DFT-PBE gives the (0 0 1) facet of Ni3In2Bi2 intermetallic (space group C2/m, no. 12) (10.5-Å-thick slab) a mean nearest-neighbor separation of 2.615 Å, a vertical distance between the film's topmost and bottommost nuclei of 8.220 Å and a minimum interatomic distance of 2.590 Å.
DFT-PBEsol gives a (11-20) slab of indium gallium nitride (InGaN2) (≈8-Å-thick layer with the outermost In substituted by Al, indices in the ordered crystal's lattice basis) a mean nearest-neighbor separation of 1.915 Å, a height difference Δz between the highest and lowest atoms of 6.746 Å and a nearest-neighbor distance between a substituted site and the rest of the film of 1.802 Å.
DFT-PBE gives the (1 0 0) facet of magnesium zinc oxide (Mg2ZnO3) (space group C2/m, no. 12) (6.4-Å-thick slab) a mean nearest-neighbor separation of 2.122 Å, a vertical distance between the film's topmost and bottommost nuclei of 4.305 Å and a minimum interatomic distance of 2.100 Å.
DFT-PBEsol gives the (010) surface of lautite (CuAsS) (space group Pnma) (3.8 Å film) a mean nearest-neighbor separation of 2.202 Å, a vertical distance between the film's topmost and bottommost nuclei of 2.108 Å and a minimum interatomic distance of 2.177 Å.
PBE+D3(BJ) predicts that a free-standing 2D crystal of HfTi3N4Cl4 (space group Cmm2, no. 35) (1 layer thick) has a mean nearest-neighbor separation of 2.160 Å, a height difference Δz between the highest and lowest atoms of 5.330 Å, an a of 6.617 Å and a b of 7.948 Å.
DFT-PBE predicts that the (100) surface of In2O3 (space group C2/m) (19.3 Å film) has a mean nearest-neighbor separation of 2.089 Å, a vertical distance between the film's topmost and bottommost nuclei of 17.27 Å and a minimum interatomic distance of 2.062 Å.
rev-vdW-DF2 predicts that a free-standing 2D crystal of rhombohedral GeSe (space group R3m, no. 160) (N = 3 layers) has a mean nearest-neighbor separation of 2.588 Å, a height difference Δz between the highest and lowest atoms of 9.175 Å and an avg. interlayer spacing of 3.888 Å.
DFT-r2SCAN predicts that the (11-20) surface of InGa2As2Sb (space group P3m1) (8.5 Å film) has a mean nearest-neighbor separation of 2.523 Å, a vertical distance between the film's topmost and bottommost nuclei of 7.716 Å and a minimum interatomic distance of 2.427 Å.
DFT-PBE gives the (11-20) facet of magnesium zinc oxide (MgZnO2) (space group P3m1, no. 156) (4.9-Å-thick slab) a mean nearest-neighbor separation of 1.922 Å, a vertical distance between the film's topmost and bottommost nuclei of 3.307 Å and a minimum interatomic distance of 1.880 Å.
DFT-PBE predicts that the (10-10) facet of hcp Pd (19.2-Å-thick slab) has a mean nearest-neighbor separation of 2.739 Å, a vertical distance between the film's topmost and bottommost nuclei of 17.16 Å and a minimum interatomic distance of 2.713 Å.
DFT-PBEsol predicts that the (100) surface of Pd2Ni3 (space group C2/m) (11.0 Å film) has a mean nearest-neighbor separation of 2.488 Å, a vertical distance between the film's topmost and bottommost nuclei of 9.980 Å and a minimum interatomic distance of 2.454 Å.
DFT-r2SCAN predicts that the (1 1 0) facet of zinc-blende InSb (11.5-Å-thick slab) has a mean nearest-neighbor separation of 2.827 Å, a vertical distance between the film's topmost and bottommost nuclei of 9.823 Å and a minimum interatomic distance of 2.807 Å.
DFT-PBE gives the (1 0 0) facet of HfTiGeSi3 (space group C2, no. 5) (4.3-Å-thick slab) a mean nearest-neighbor separation of 2.483 Å, a vertical distance between the film's topmost and bottommost nuclei of 2.762 Å and a minimum interatomic distance of 2.401 Å.
PBE+D3(BJ) gives a free-standing 2D crystal of tantalum molybdenum selenide (TaMoSe4) (space group Cm, no. 8) (N = 4 layers) a mean nearest-neighbor separation of 2.554 Å, a height difference Δz between the highest and lowest atoms of 22.08 Å and an avg. interlayer spacing of 6.234 Å.
DFT-r2SCAN predicts that the (1 0 0) facet of tetragonal WO3 (space group P4/ncc, no. 130) (7.9-Å-thick slab) has a mean nearest-neighbor separation of 1.765 Å, a vertical distance between the film's topmost and bottommost nuclei of 7.886 Å and a minimum interatomic distance of 1.696 Å.
PBE+D3(BJ) gives a free-standing 2D crystal of α-AuSe (space group C2/m, no. 12) (1 layer thick) a mean nearest-neighbor separation of 2.478 Å, a height difference Δz between the highest and lowest atoms of 4.920 Å, an a of 3.796 Å and a b of 11.94 Å.
DFT-PBEsol gives a free-standing 2D crystal of TiCrBr5Cl a mean nearest-neighbor separation of 2.451 Å, a height difference Δz between the highest and lowest atoms of 2.954 Å, an a of 6.331 Å, a b of 6.370 Å, a mean separation ⟨d⟩ between chlorine and its 2 closest neighbors of 2.368 Å and a mean separation ⟨d⟩ between bromine and its 2 closest neighbors of 2.520 Å.
DFT-PBEsol predicts that the (110) surface of zinc-blende GaP (space group F-43m) (5.8 Å film) has a mean nearest-neighbor separation of 2.339 Å, a vertical distance between the film's topmost and bottommost nuclei of 4.272 Å and a minimum interatomic distance of 2.323 Å.
DFT-PBEsol predicts that the (10-10) facet of mercury sulfide (HgS) (space group P6_3mc, no. 186) (3.6-Å-thick slab) has a mean nearest-neighbor separation of 2.355 Å, a vertical distance between the film's topmost and bottommost nuclei of 3.655 Å and a minimum interatomic distance of 2.281 Å.
DFT-PBE gives the (0 0 1) facet of thenardite (Na2SO4) (6.2-Å-thick slab) a mean nearest-neighbor separation of 1.742 Å, a vertical distance between the film's topmost and bottommost nuclei of 4.887 Å and a minimum interatomic distance of 1.495 Å.
DFT-PBEsol gives the (11-20) facet of PtCoOSe (space group R3m, no. 160) (4.6-Å-thick slab) a mean nearest-neighbor separation of 1.994 Å, a vertical distance between the film's topmost and bottommost nuclei of 3.668 Å and a minimum interatomic distance of 1.845 Å.
DFT-PBEsol predicts that the (10-10) facet of wurtzite CdS (space group P6_3mc, no. 186) (14.3-Å-thick slab) has a mean nearest-neighbor separation of 2.479 Å, a vertical distance between the film's topmost and bottommost nuclei of 12.31 Å and a minimum interatomic distance of 2.400 Å.
r2SCAN+D3(BJ) predicts that a free-standing 2D crystal of scandium chloride (ScCl3) (space group R-3, no. 148) (1 layer thick) has a mean nearest-neighbor separation of 2.492 Å, a height difference Δz between the highest and lowest atoms of 2.841 Å and an a of 6.365 Å.
DFT-PBE predicts that the (1 0 0) facet of gallium aluminum arsenide (Ga2Al3As5) (space group Imm2, no. 44) (8.1-Å-thick slab) has a mean nearest-neighbor separation of 2.462 Å, a vertical distance between the film's topmost and bottommost nuclei of 6.628 Å and a minimum interatomic distance of 2.446 Å.